Relaxed structures from a DFT study of an N vacancy near the interface of pseudomorphic Al0.5Ga0.5N on GaN(0001)

They can include metastable forms and reference structures, such as a clean host or a free molecule. Learned potentials proposed many of the starting structures, and made any amorphous part.

A periodic cell (Al40Ga120N159, charge -4, net moment 1 μB), relaxed in r2SCAN:
319
Lattice="12.7344 0 0 0 11.0283 0 0 0 25.6158" pbc="T T T"
N 0.001 1.84 0.71
N 3.181 1.838 0.663
N 6.369 1.84 0.713
N 9.548 1.838 0.666
N 1.589 4.595 0.665
N 4.777 4.597 0.713
N 7.957 4.595 0.667
N 11.143 4.597 0.714
N 3.185 7.354 0.71
N 6.365 7.352 0.666
N 9.551 7.354 0.718
N 12.731 7.352 0.667
N 1.593 10.111 0.71
N 4.773 10.108 0.664
N 7.96 10.111 0.715
N 11.139 10.109 0.665
Ga 1.597 0.923 1.343
Ga 4.77 0.916 1.331
Ga 7.966 0.923 1.347
Ga 11.137 0.916 1.333
Ga 0.005 3.68 1.345
Ga 3.177 3.674 1.331
Ga 6.373 3.681 1.345
Ga 9.545 3.674 1.335
Ga 1.586 6.432 1.332
Ga 4.78 6.439 1.345
Ga 7.953 6.431 1.337
Ga 11.148 6.437 1.349
Ga 3.188 9.194 1.343
Ga 6.362 9.188 1.333
Ga 9.557 9.195 1.349
Ga 12.728 9.188 1.333
N 1.6 0.924 3.291
N 4.782 0.921 3.283
N 7.971 0.923 3.295
N 11.148 0.921 3.286
N 0.007 3.681 3.292
N 3.188 3.681 3.283
N 6.378 3.683 3.292
N 9.556 3.679 3.289
N 1.595 6.439 3.284
N 4.784 6.441 3.293
N 7.964 6.436 3.291
N 11.151 6.438 3.298
N 0.004 9.193 3.286
N 3.191 9.194 3.29
N 6.374 9.192 3.286
N 9.56 9.195 3.298
Ga 0.006 1.842 3.933
Ga 3.192 1.843 3.932
Ga 6.377 1.843 3.929
Ga 9.561 1.843 3.942
Ga 1.596 4.603 3.933
Ga 4.784 4.602 3.928
Ga 7.968 4.6 3.942
Ga 11.149 4.599 3.939
Ga 0.007 7.359 3.942
Ga 3.188 7.357 3.935
Ga 6.375 7.357 3.941
Ga 9.557 7.356 3.94
Ga 1.597 10.112 3.932
Ga 4.783 10.111 3.932
Ga 7.966 10.113 3.938
Ga 11.151 10.115 3.943
N 0.01 1.847 5.882
N 3.199 1.848 5.88
N 6.387 1.848 5.879
N 9.567 1.846 5.894
N 1.595 4.608 5.88
N 4.792 4.609 5.878
N 7.972 4.603 5.894
N 11.153 4.603 5.893
N 0.009 7.363 5.894
N 3.191 7.36 5.888
N 6.379 7.36 5.892
N 9.562 7.36 5.895
N 1.601 10.116 5.881
N 4.786 10.109 5.88
N 7.971 10.116 5.891
N 11.155 10.118 5.894
Ga 1.603 0.926 6.524
Ga 4.797 0.921 6.509
Ga 7.975 0.927 6.536
Ga 11.161 0.928 6.543
Ga 0.012 3.68 6.538
Ga 3.194 3.696 6.509
Ga 6.377 3.684 6.531
Ga 9.565 3.683 6.54
Ga 1.601 6.443 6.538
Ga 4.784 6.444 6.535
Ga 7.971 6.441 6.538
Ga 11.155 6.44 6.542
Ga 0.014 9.201 6.543
Ga 3.191 9.2 6.537
Ga 6.379 9.198 6.536
Ga 9.564 9.199 6.541
N 4.818 0.914 8.444
N 3.198 3.716 8.444
N 1.62 0.934 8.463
N 7.986 0.928 8.491
N 11.173 0.929 8.492
N 0.018 3.68 8.489
N 6.381 3.685 8.486
N 9.57 3.684 8.493
N 1.604 6.448 8.489
N 7.974 6.441 8.493
N 11.161 6.441 8.498
N 4.788 6.451 8.489
N 0.022 9.208 8.493
N 3.194 9.205 8.488
N 6.386 9.198 8.488
N 9.569 9.198 8.496
Ga 6.385 1.842 9.125
Ga 9.582 1.844 9.137
Ga 3.229 1.865 9.053
Ga 1.607 4.606 9.127
Ga 4.784 4.608 9.125
Ga 7.976 4.601 9.129
Ga 11.166 4.598 9.142
Ga 0.019 7.373 9.139
Ga 3.191 7.371 9.139
Ga 6.381 7.363 9.13
Ga 9.567 7.359 9.137
Ga 4.787 10.12 9.125
Ga 7.975 10.118 9.134
Ga 11.166 10.122 9.14
Ga 0.042 1.839 9.16
Ga 1.611 10.145 9.161
N 3.318 1.917 10.933
N 0.053 1.829 11.099
N 6.406 1.844 11.079
N 9.587 1.844 11.089
N 1.603 4.605 11.076
N 4.796 4.625 11.079
N 7.977 4.604 11.085
N 11.161 4.598 11.097
N 0.016 7.373 11.091
N 3.186 7.369 11.094
N 6.382 7.368 11.086
N 9.561 7.358 11.095
N 4.786 10.118 11.075
N 7.971 10.114 11.093
N 11.161 10.12 11.09
N 1.606 10.16 11.1
Ga 4.784 0.938 11.703
Ga 7.99 0.93 11.717
Ga 11.198 0.933 11.748
Ga 0.026 3.65 11.748
Ga 3.2 3.675 11.704
Ga 6.376 3.683 11.704
Ga 9.569 3.68 11.729
Ga 1.598 6.435 11.731
Ga 7.966 6.441 11.726
Ga 11.164 6.44 11.723
Ga 4.78 6.453 11.718
Ga 0.037 9.225 11.748
Ga 3.169 9.225 11.746
Ga 6.367 9.205 11.727
Ga 9.574 9.203 11.722
Ga 1.78 1.028 11.895
N 4.745 0.894 13.671
N 7.989 0.942 13.674
N 11.099 0.899 13.705
N 0.006 3.69 13.691
N 3.145 3.656 13.672
N 6.396 3.692 13.663
N 9.508 3.659 13.7
N 1.552 6.401 13.701
N 4.806 6.442 13.674
N 7.923 6.416 13.698
N 11.167 6.454 13.679
N 3.202 9.185 13.689
N 6.33 9.172 13.698
N 9.579 9.212 13.68
N 12.696 9.165 13.705
Al 2.999 1.728 14.094
Ga 0.141 1.704 14.342
Ga 6.342 1.831 14.264
Al 9.559 1.836 14.269
Al 1.573 4.564 14.259
Ga 4.754 4.573 14.264
Al 7.949 4.591 14.264
Ga 11.146 4.584 14.282
Al 0.002 7.359 14.269
Ga 3.17 7.354 14.277
Al 6.355 7.351 14.265
Ga 9.551 7.357 14.277
Al 4.739 10.109 14.255
Ga 7.953 10.114 14.273
Al 11.158 10.119 14.275
Ga 1.549 10.299 14.341
N 3.091 1.785 16.089
N 6.367 1.845 16.236
N 9.484 1.813 16.172
N 1.533 4.564 16.169
N 4.785 4.591 16.236
N 7.905 4.569 16.166
N 6.318 7.323 16.168
N 12.681 7.313 16.174
N 9.562 7.366 16.247
N 4.721 10.073 16.165
N 7.97 10.121 16.244
N 11.089 10.081 16.183
N 11.142 4.615 16.254
N 3.204 7.342 16.25
N 12.689 1.873 16.368
N 1.6 10.055 16.366
Al 1.541 0.891 16.754
Ga 4.711 0.91 16.753
Al 7.933 0.917 16.79
Ga 11.098 0.908 16.821
Ga 3.144 3.627 16.754
Al 6.348 3.664 16.786
Ga 9.525 3.663 16.8
Al 12.706 3.679 16.814
Ga 1.571 6.413 16.796
Al 4.763 6.412 16.789
Ga 7.935 6.421 16.796
Al 11.127 6.429 16.798
Al 3.172 9.163 16.811
Ga 6.338 9.182 16.791
Al 9.537 9.19 16.797
Ga 12.704 9.16 16.82
N 1.612 0.932 18.689
N 4.719 0.893 18.742
N 7.971 0.932 18.692
N 3.133 3.642 18.744
N 0.015 3.711 18.718
N 6.387 3.687 18.688
N 4.8 6.438 18.691
N 11.158 6.449 18.7
N 3.222 9.188 18.715
N 9.564 9.202 18.698
N 11.075 0.884 18.794
N 9.499 3.649 18.77
N 1.546 6.408 18.769
N 7.911 6.406 18.764
N 6.322 9.163 18.762
N 12.67 9.154 18.794
Al 3.156 1.823 19.311
Ga 6.347 1.831 19.311
Al 9.523 1.827 19.331
Ga 12.725 1.836 19.298
Al 1.577 4.585 19.321
Ga 4.761 4.582 19.31
Al 7.936 4.583 19.322
Ga 11.13 4.596 19.332
Ga 3.181 7.342 19.327
Al 6.347 7.341 19.32
Al 12.714 7.338 19.332
Ga 9.541 7.35 19.326
Ga 1.586 10.104 19.297
Al 4.759 10.102 19.319
Ga 7.949 10.107 19.323
Al 11.116 10.095 19.338
N 3.137 1.812 21.211
N 9.496 1.815 21.224
N 1.55 4.568 21.218
N 7.909 4.57 21.216
N 6.32 7.326 21.215
N 12.687 7.319 21.226
N 4.732 10.087 21.215
N 11.091 10.08 21.231
N 0.018 1.851 21.281
N 6.384 1.851 21.282
N 4.795 4.606 21.281
N 11.158 4.609 21.297
N 3.206 7.361 21.293
N 9.569 7.365 21.293
N 1.613 10.12 21.28
N 7.978 10.123 21.29
Al 1.583 0.914 21.842
Ga 11.123 0.911 21.849
Al 12.729 3.671 21.848
Al 3.177 9.189 21.846
Ga 12.718 9.179 21.849
Ga 4.753 0.91 21.85
Al 7.948 0.917 21.855
Ga 3.165 3.662 21.85
Al 6.359 3.672 21.85
Ga 9.527 3.667 21.857
Ga 1.574 6.419 21.855
Al 4.77 6.427 21.852
Ga 7.937 6.423 21.854
Al 11.135 6.431 21.861
Ga 6.346 9.18 21.852
Al 9.542 9.188 21.86
N 1.622 0.938 23.74
N 7.988 0.937 23.748
N 0.031 3.695 23.744
N 6.398 3.694 23.744
N 4.808 6.45 23.745
N 3.215 9.209 23.742
N 4.734 0.897 23.809
N 11.101 0.897 23.81
N 3.143 3.653 23.809
N 9.508 3.654 23.814
N 1.551 6.41 23.813
N 7.918 6.41 23.812
N 11.172 6.453 23.752
N 6.326 9.167 23.811
N 9.579 9.208 23.752
N 12.694 9.167 23.81
Ga 0 1.839 24.378
Al 3.173 1.833 24.386
Ga 6.366 1.839 24.383
Al 9.542 1.834 24.389
Al 1.583 4.59 24.387
Ga 4.775 4.595 24.382
Al 7.949 4.591 24.39
Ga 11.143 4.596 24.383
Al 6.359 7.348 24.39
Al 12.726 7.349 24.39
Ga 3.184 7.354 24.38
Ga 9.55 7.353 24.388
Ga 1.592 10.111 24.378
Al 4.766 10.105 24.387
Ga 7.958 10.11 24.385
Al 11.134 10.106 24.387

A periodic cell (Al40Ga120N159, charge -2, net moment 1 μB), relaxed in r2SCAN:
319
Lattice="12.7344 0 0 0 11.0283 0 0 0 25.6158" pbc="T T T"
N 0.001 1.839 0.717
N 3.182 1.837 0.671
N 6.37 1.84 0.719
N 9.549 1.838 0.674
N 1.589 4.595 0.673
N 4.777 4.597 0.718
N 7.957 4.595 0.675
N 11.143 4.597 0.72
N 3.185 7.354 0.716
N 6.366 7.351 0.674
N 9.552 7.354 0.724
N 12.731 7.352 0.675
N 1.593 10.111 0.716
N 4.774 10.108 0.672
N 7.961 10.111 0.721
N 11.14 10.109 0.674
Ga 1.597 0.923 1.341
Ga 4.77 0.916 1.329
Ga 7.966 0.923 1.345
Ga 11.138 0.917 1.332
Ga 0.004 3.679 1.342
Ga 3.178 3.674 1.329
Ga 6.373 3.681 1.343
Ga 9.546 3.674 1.334
Ga 1.586 6.432 1.33
Ga 4.78 6.438 1.343
Ga 7.954 6.431 1.336
Ga 11.148 6.437 1.347
Ga 3.188 9.194 1.341
Ga 6.363 9.188 1.332
Ga 9.557 9.194 1.348
Ga 12.729 9.188 1.332
N 1.599 0.924 3.291
N 4.782 0.921 3.285
N 7.971 0.923 3.296
N 11.147 0.921 3.288
N 0.005 3.681 3.292
N 3.188 3.682 3.285
N 6.378 3.683 3.293
N 9.556 3.679 3.291
N 1.594 6.439 3.285
N 4.783 6.442 3.293
N 7.964 6.436 3.293
N 11.15 6.438 3.3
N 0.003 9.193 3.288
N 3.19 9.194 3.291
N 6.374 9.192 3.287
N 9.559 9.195 3.3
Ga 0.005 1.842 3.93
Ga 3.192 1.843 3.928
Ga 6.377 1.843 3.926
Ga 9.561 1.842 3.939
Ga 1.595 4.603 3.929
Ga 4.784 4.602 3.925
Ga 7.968 4.6 3.939
Ga 11.149 4.599 3.937
Ga 0.007 7.359 3.939
Ga 3.188 7.357 3.932
Ga 6.375 7.357 3.938
Ga 9.557 7.356 3.938
Ga 1.597 10.112 3.929
Ga 4.782 10.11 3.929
Ga 7.966 10.113 3.935
Ga 11.151 10.115 3.94
N 0.012 1.846 5.877
N 3.201 1.848 5.874
N 6.389 1.848 5.873
N 9.568 1.845 5.889
N 1.596 4.608 5.874
N 4.794 4.609 5.873
N 7.974 4.603 5.889
N 11.154 4.602 5.888
N 0.01 7.362 5.889
N 3.193 7.36 5.883
N 6.381 7.36 5.888
N 9.563 7.359 5.89
N 1.603 10.115 5.876
N 4.788 10.108 5.874
N 7.972 10.116 5.887
N 11.155 10.118 5.889
Ga 1.604 0.926 6.521
Ga 4.799 0.921 6.505
Ga 7.976 0.927 6.534
Ga 11.162 0.928 6.54
Ga 0.013 3.68 6.535
Ga 3.195 3.696 6.505
Ga 6.378 3.683 6.528
Ga 9.566 3.683 6.537
Ga 1.602 6.442 6.534
Ga 4.785 6.444 6.532
Ga 7.971 6.441 6.535
Ga 11.156 6.44 6.539
Ga 0.015 9.201 6.539
Ga 3.192 9.199 6.533
Ga 6.379 9.198 6.532
Ga 9.565 9.198 6.537
N 4.819 0.914 8.435
N 3.198 3.716 8.435
N 1.62 0.934 8.456
N 7.986 0.928 8.483
N 11.172 0.929 8.484
N 0.017 3.679 8.482
N 6.381 3.686 8.477
N 9.569 3.684 8.485
N 1.603 6.449 8.48
N 7.974 6.441 8.484
N 11.159 6.441 8.489
N 4.787 6.451 8.481
N 0.02 9.207 8.483
N 3.194 9.205 8.478
N 6.386 9.198 8.479
N 9.569 9.198 8.488
Ga 6.384 1.843 9.123
Ga 9.583 1.844 9.135
Ga 3.23 1.866 9.05
Ga 1.607 4.606 9.124
Ga 4.784 4.608 9.123
Ga 7.976 4.601 9.127
Ga 11.166 4.597 9.14
Ga 0.019 7.372 9.136
Ga 3.191 7.371 9.137
Ga 6.381 7.363 9.128
Ga 9.567 7.359 9.134
Ga 4.787 10.12 9.122
Ga 7.974 10.118 9.132
Ga 11.166 10.122 9.138
Ga 0.043 1.838 9.16
Ga 1.61 10.143 9.156
N 3.322 1.919 10.927
N 0.057 1.828 11.095
N 6.408 1.844 11.072
N 9.588 1.843 11.081
N 1.604 4.606 11.067
N 4.798 4.627 11.07
N 7.979 4.604 11.075
N 11.162 4.597 11.088
N 0.015 7.371 11.081
N 3.187 7.371 11.085
N 6.383 7.368 11.076
N 9.562 7.357 11.086
N 4.787 10.118 11.066
N 7.972 10.114 11.083
N 11.16 10.119 11.081
N 1.606 10.156 11.089
Ga 4.784 0.938 11.702
Ga 7.99 0.93 11.716
Ga 11.2 0.932 11.747
Ga 0.029 3.65 11.747
Ga 3.201 3.678 11.701
Ga 6.376 3.683 11.704
Ga 9.569 3.679 11.728
Ga 1.599 6.435 11.73
Ga 7.966 6.44 11.725
Ga 11.164 6.438 11.722
Ga 4.781 6.454 11.717
Ga 0.035 9.223 11.745
Ga 3.169 9.227 11.746
Ga 6.367 9.206 11.725
Ga 9.573 9.203 11.721
Ga 1.787 1.024 11.89
N 4.739 0.897 13.666
N 7.989 0.942 13.668
N 11.104 0.899 13.7
N 0.006 3.691 13.685
N 3.148 3.667 13.664
N 6.395 3.693 13.657
N 9.508 3.659 13.693
N 1.551 6.403 13.694
N 4.806 6.446 13.668
N 7.922 6.416 13.691
N 11.163 6.451 13.672
N 3.197 9.191 13.685
N 6.329 9.174 13.691
N 9.575 9.212 13.673
N 12.685 9.156 13.696
Al 3.002 1.748 14.094
Ga 6.34 1.832 14.266
Al 9.561 1.835 14.269
Al 1.573 4.566 14.259
Ga 4.756 4.579 14.266
Al 7.95 4.591 14.264
Ga 11.146 4.582 14.283
Ga 3.168 7.357 14.279
Al 6.355 7.353 14.265
Ga 9.55 7.357 14.278
Al 12.733 7.355 14.27
Al 4.738 10.11 14.256
Ga 7.952 10.115 14.275
Al 11.154 10.117 14.275
Ga 1.532 10.288 14.337
Ga 0.145 1.707 14.35
N 3.091 1.784 16.087
N 6.367 1.846 16.235
N 9.485 1.813 16.172
N 1.533 4.564 16.168
N 4.785 4.592 16.236
N 7.906 4.569 16.166
N 3.203 7.343 16.249
N 6.318 7.324 16.167
N 12.68 7.313 16.174
N 9.561 7.366 16.246
N 4.721 10.073 16.164
N 7.969 10.121 16.243
N 11.089 10.08 16.182
N 11.141 4.614 16.253
N 12.69 1.871 16.367
N 1.6 10.057 16.358
Al 1.542 0.891 16.761
Ga 4.712 0.91 16.756
Al 7.933 0.917 16.793
Ga 11.098 0.908 16.825
Ga 3.144 3.628 16.756
Al 6.348 3.665 16.79
Ga 9.525 3.662 16.803
Al 12.706 3.678 16.817
Ga 1.57 6.413 16.799
Al 4.762 6.413 16.792
Ga 7.935 6.421 16.799
Al 11.126 6.428 16.802
Al 3.171 9.164 16.812
Ga 6.337 9.182 16.795
Al 9.537 9.189 16.8
Ga 12.704 9.161 16.823
N 1.612 0.931 18.695
N 4.719 0.893 18.746
N 7.971 0.932 18.697
N 3.134 3.641 18.747
N 0.015 3.71 18.723
N 6.387 3.687 18.693
N 4.8 6.438 18.696
N 11.157 6.448 18.705
N 3.22 9.189 18.718
N 9.564 9.202 18.703
N 11.075 0.884 18.798
N 9.499 3.649 18.774
N 1.546 6.408 18.773
N 7.911 6.406 18.768
N 6.322 9.163 18.767
N 12.671 9.154 18.797
Al 3.157 1.823 19.315
Ga 6.347 1.831 19.314
Al 9.523 1.827 19.335
Ga 12.724 1.835 19.303
Al 1.577 4.585 19.325
Ga 4.761 4.582 19.313
Al 7.936 4.584 19.326
Ga 11.13 4.596 19.335
Ga 3.18 7.343 19.329
Al 6.347 7.341 19.324
Al 12.714 7.338 19.336
Ga 9.541 7.35 19.33
Ga 1.585 10.104 19.302
Al 4.759 10.102 19.322
Ga 7.948 10.107 19.326
Al 11.117 10.095 19.342
N 3.138 1.812 21.22
N 9.497 1.815 21.233
N 1.55 4.568 21.226
N 7.909 4.57 21.225
N 6.32 7.326 21.224
N 12.688 7.32 21.234
N 4.732 10.087 21.223
N 11.091 10.08 21.239
N 0.018 1.851 21.29
N 6.384 1.85 21.289
N 4.795 4.605 21.289
N 11.158 4.609 21.304
N 3.206 7.361 21.3
N 9.569 7.365 21.3
N 1.612 10.12 21.289
N 7.978 10.122 21.297
Al 1.582 0.914 21.846
Al 3.176 9.188 21.849
Ga 4.754 0.91 21.853
Al 7.948 0.917 21.859
Ga 11.123 0.911 21.851
Ga 3.165 3.663 21.853
Al 6.358 3.672 21.854
Ga 9.528 3.667 21.859
Al 12.728 3.671 21.851
Ga 1.575 6.42 21.857
Al 4.769 6.427 21.856
Ga 7.938 6.423 21.857
Al 11.134 6.43 21.864
Ga 6.347 9.181 21.855
Al 9.541 9.187 21.864
Ga 12.718 9.18 21.851
N 1.622 0.937 23.75
N 4.735 0.897 23.818
N 7.987 0.937 23.757
N 11.101 0.897 23.819
N 0.03 3.695 23.753
N 3.144 3.653 23.818
N 6.397 3.694 23.754
N 9.508 3.654 23.822
N 1.551 6.41 23.821
N 4.807 6.45 23.755
N 7.918 6.41 23.82
N 11.171 6.452 23.761
N 3.215 9.209 23.752
N 6.326 9.167 23.819
N 9.578 9.208 23.761
N 12.694 9.167 23.819
Ga -0.001 1.838 24.378
Al 3.174 1.833 24.388
Ga 6.365 1.839 24.382
Al 9.542 1.834 24.391
Al 1.583 4.59 24.389
Ga 4.774 4.595 24.382
Al 7.95 4.591 24.392
Ga 11.142 4.595 24.383
Al 6.359 7.348 24.391
Al 12.726 7.349 24.391
Ga 3.184 7.353 24.379
Ga 9.549 7.352 24.387
Ga 1.591 10.11 24.377
Al 4.767 10.105 24.388
Ga 7.957 10.11 24.385
Al 11.135 10.106 24.389

A periodic cell (Al40Ga120N159, charge -1), relaxed in r2SCAN:
319
Lattice="12.7344 0 0 0 11.0283 0 0 0 25.6158" pbc="T T T"
N 0.002 1.841 0.722
N 3.183 1.839 0.676
N 6.37 1.841 0.723
N 9.55 1.839 0.678
N 1.59 4.596 0.677
N 4.778 4.599 0.722
N 7.959 4.596 0.678
N 11.145 4.598 0.724
N 3.186 7.355 0.72
N 6.367 7.353 0.677
N 9.553 7.355 0.727
N 12.733 7.353 0.678
N 1.593 10.112 0.721
N 4.774 10.11 0.676
N 7.962 10.112 0.724
N 11.141 10.11 0.678
Ga 1.598 0.924 1.346
Ga 4.771 0.918 1.334
Ga 7.967 0.924 1.348
Ga 11.139 0.917 1.336
Ga 0.006 3.681 1.347
Ga 3.179 3.676 1.334
Ga 6.374 3.682 1.346
Ga 9.547 3.675 1.337
Ga 1.587 6.433 1.335
Ga 4.781 6.44 1.347
Ga 7.955 6.432 1.338
Ga 3.189 9.195 1.345
Ga 6.363 9.189 1.335
Ga 12.73 9.189 1.336
Ga 11.15 6.438 1.351
Ga 9.558 9.195 1.35
N 1.601 0.926 3.298
N 4.782 0.923 3.291
N 7.971 0.925 3.3
N 11.148 0.922 3.293
N 0.007 3.682 3.298
N 3.188 3.683 3.291
N 6.378 3.685 3.297
N 9.557 3.68 3.295
N 1.595 6.44 3.293
N 4.783 6.444 3.299
N 7.964 6.438 3.295
N 11.152 6.439 3.304
N 0.004 9.195 3.294
N 3.19 9.196 3.297
N 6.373 9.194 3.292
N 9.561 9.196 3.304
Ga 0.007 1.844 3.932
Ga 3.192 1.845 3.932
Ga 6.377 1.845 3.927
Ga 9.562 1.844 3.94
Ga 1.596 4.604 3.933
Ga 4.784 4.604 3.928
Ga 7.969 4.601 3.938
Ga 11.15 4.6 3.938
Ga 0.007 7.36 3.943
Ga 3.188 7.359 3.935
Ga 6.375 7.359 3.938
Ga 9.558 7.357 3.938
Ga 1.597 10.114 3.932
Ga 4.782 10.112 3.932
Ga 7.966 10.114 3.934
Ga 11.152 10.116 3.943
N 0.014 1.847 5.884
N 6.389 1.85 5.878
N 9.57 1.846 5.893
N 3.201 1.851 5.882
N 1.597 4.609 5.883
N 4.793 4.612 5.879
N 7.976 4.604 5.891
N 11.158 4.603 5.893
N 0.011 7.365 5.897
N 3.192 7.364 5.89
N 6.381 7.362 5.891
N 9.564 7.359 5.893
N 1.603 10.118 5.884
N 4.786 10.111 5.882
N 7.972 10.117 5.889
N 11.157 10.119 5.897
Ga 1.606 0.928 6.523
Ga 4.799 0.924 6.507
Ga 7.977 0.928 6.528
Ga 11.164 0.929 6.54
Ga 0.014 3.68 6.537
Ga 3.197 3.698 6.508
Ga 6.38 3.687 6.523
Ga 9.568 3.685 6.534
Ga 1.603 6.444 6.535
Ga 4.784 6.448 6.53
Ga 7.972 6.442 6.532
Ga 11.156 6.439 6.537
Ga 0.017 9.204 6.543
Ga 3.189 9.203 6.537
Ga 6.379 9.2 6.53
Ga 9.564 9.198 6.534
N 4.818 0.919 8.445
N 3.201 3.718 8.446
N 1.623 0.939 8.465
N 7.987 0.928 8.48
N 11.176 0.93 8.491
N 0.02 3.675 8.491
N 6.384 3.691 8.477
N 9.573 3.686 8.486
N 1.605 6.449 8.487
N 7.973 6.443 8.484
N 11.16 6.437 8.493
N 4.785 6.459 8.484
N 0.024 9.21 8.495
N 3.187 9.212 8.491
N 6.382 9.202 8.481
N 9.566 9.196 8.488
Ga 6.39 1.849 9.112
Ga 9.582 1.846 9.124
Ga 3.231 1.869 9.053
Ga 1.607 4.607 9.122
Ga 4.79 4.617 9.114
Ga 7.979 4.604 9.121
Ga 11.169 4.595 9.139
Ga 0.017 7.37 9.13
Ga 3.189 7.378 9.137
Ga 6.382 7.367 9.122
Ga 9.567 7.357 9.129
Ga 4.786 10.123 9.119
Ga 7.973 10.119 9.124
Ga 11.16 10.12 9.13
Ga 0.046 1.835 9.162
Ga 1.606 10.154 9.165
N 3.318 1.922 10.943
N 0.066 1.813 11.112
N 9.587 1.842 11.072
N 6.414 1.854 11.064
N 1.604 4.606 11.074
N 4.806 4.642 11.067
N 7.985 4.605 11.073
N 11.174 4.582 11.097
N 9.564 7.348 11.085
N 0.012 7.367 11.078
N 3.179 7.388 11.097
N 6.383 7.373 11.074
N 4.779 10.123 11.072
N 7.966 10.114 11.08
N 11.148 10.111 11.075
N 1.593 10.184 11.119
Ga 4.807 0.943 11.68
Ga 7.991 0.928 11.707
Ga 11.183 0.919 11.729
Ga 0.037 3.634 11.747
Ga 3.216 3.701 11.682
Ga 6.383 3.693 11.697
Ga 9.57 3.674 11.722
Ga 1.594 6.439 11.725
Ga 7.964 6.439 11.719
Ga 11.163 6.427 11.717
Ga 4.779 6.471 11.711
Ga 0.016 9.214 11.732
Ga 3.156 9.245 11.746
Ga 6.364 9.208 11.719
Ga 9.561 9.191 11.713
Ga 1.791 1.046 11.886
N 4.777 0.908 13.652
N 7.978 0.933 13.661
N 11.041 0.861 13.678
N 0.065 3.556 13.703
N 9.513 3.643 13.688
N 3.179 3.703 13.654
N 6.397 3.709 13.652
N 1.542 6.394 13.69
N 7.91 6.412 13.686
N 11.167 6.39 13.671
N 4.779 6.497 13.665
N 12.627 9.107 13.681
N 6.3 9.18 13.685
N 9.545 9.179 13.667
N 3.104 9.3 13.702
Al 3.175 1.845 14.083
Ga 6.366 1.849 14.267
Al 9.536 1.825 14.267
Ga 11.172 4.518 14.282
Al 1.586 4.559 14.259
Ga 4.776 4.628 14.266
Al 7.958 4.593 14.262
Ga 9.548 7.324 14.276
Al 12.713 7.32 14.27
Ga 3.133 7.404 14.277
Al 6.35 7.365 14.265
Al 4.726 10.127 14.257
Ga 7.934 10.106 14.273
Al 11.105 10.082 14.266
Ga 0.049 1.556 14.353
Ga 1.368 10.27 14.36
N 3.089 1.787 16.047
N 9.489 1.807 16.168
N 6.37 1.851 16.231
N 1.54 4.563 16.16
N 4.789 4.603 16.23
N 7.912 4.568 16.161
N 11.154 4.596 16.244
N 6.318 7.327 16.163
N 12.68 7.31 16.171
N 3.196 7.358 16.239
N 9.564 7.355 16.24
N 4.718 10.082 16.158
N 7.966 10.118 16.237
N 11.082 10.073 16.172
N 12.713 1.851 16.323
N 1.592 10.078 16.33
Al 1.556 0.896 16.788
Ga 4.72 0.913 16.759
Al 7.935 0.913 16.797
Ga 11.098 0.897 16.825
Ga 3.152 3.639 16.759
Al 6.354 3.672 16.792
Ga 9.527 3.658 16.804
Al 12.718 3.666 16.805
Ga 1.569 6.414 16.8
Al 4.76 6.426 16.792
Ga 7.933 6.42 16.801
Al 11.128 6.416 16.8
Al 3.167 9.176 16.805
Ga 6.335 9.184 16.798
Al 9.531 9.18 16.8
Ga 12.693 9.157 16.827
N 1.618 0.934 18.697
N 4.718 0.898 18.738
N 7.973 0.931 18.695
N 3.138 3.64 18.737
N 0.02 3.697 18.707
N 6.388 3.689 18.689
N 4.796 6.443 18.691
N 11.159 6.443 18.699
N 3.213 9.196 18.707
N 9.565 9.2 18.699
N 11.084 0.885 18.787
N 9.502 3.648 18.769
N 1.547 6.406 18.767
N 7.91 6.406 18.765
N 6.319 9.165 18.763
N 12.675 9.155 18.789
Al 3.163 1.827 19.326
Ga 6.351 1.834 19.318
Al 9.526 1.827 19.336
Ga 12.727 1.835 19.319
Al 1.578 4.582 19.323
Ga 4.764 4.588 19.316
Al 7.939 4.585 19.329
Ga 11.135 4.591 19.335
Ga 3.179 7.347 19.331
Al 6.346 7.343 19.326
Ga 9.542 7.347 19.332
Al 12.715 7.335 19.337
Ga 1.585 10.104 19.318
Al 4.756 10.104 19.323
Ga 7.949 10.106 19.33
Al 11.117 10.094 19.343
N 3.139 1.813 21.222
N 9.501 1.813 21.23
N 1.551 4.567 21.221
N 7.912 4.57 21.224
N 6.321 7.327 21.222
N 12.689 7.321 21.231
N 4.731 10.089 21.22
N 11.093 10.081 21.235
N 0.02 1.85 21.292
N 6.385 1.851 21.287
N 4.795 4.607 21.286
N 11.162 4.608 21.3
N 3.206 7.364 21.297
N 9.571 7.364 21.298
N 1.612 10.122 21.291
N 7.979 10.122 21.296
Al 1.585 0.916 21.856
Ga 4.756 0.911 21.86
Al 7.95 0.917 21.861
Ga 11.124 0.91 21.859
Ga 3.167 3.666 21.859
Al 6.36 3.674 21.857
Ga 9.53 3.667 21.862
Al 12.731 3.672 21.858
Ga 1.575 6.42 21.86
Al 4.77 6.429 21.859
Ga 7.939 6.423 21.86
Al 11.136 6.43 21.866
Al 3.178 9.19 21.856
Ga 6.346 9.182 21.858
Al 9.543 9.187 21.867
Ga 12.717 9.179 21.858
N 1.623 0.938 23.755
N 4.736 0.898 23.82
N 7.988 0.938 23.758
N 11.103 0.898 23.821
N 0.032 3.696 23.756
N 3.145 3.655 23.82
N 6.398 3.695 23.755
N 9.511 3.655 23.823
N 1.553 6.411 23.821
N 7.919 6.411 23.821
N 4.807 6.451 23.756
N 11.173 6.452 23.761
N 3.215 9.21 23.754
N 6.327 9.168 23.82
N 9.58 9.208 23.762
N 12.695 9.168 23.821
Ga 0.001 1.839 24.385
Al 3.176 1.835 24.394
Ga 6.367 1.84 24.387
Al 9.543 1.835 24.395
Al 1.585 4.592 24.395
Ga 4.776 4.596 24.387
Al 7.951 4.592 24.395
Ga 11.144 4.596 24.387
Al 6.36 7.349 24.395
Al 12.727 7.349 24.396
Ga 3.184 7.354 24.384
Ga 9.55 7.353 24.391
Ga 1.592 10.111 24.384
Al 4.768 10.106 24.394
Ga 7.958 10.111 24.388
Al 11.136 10.106 24.395
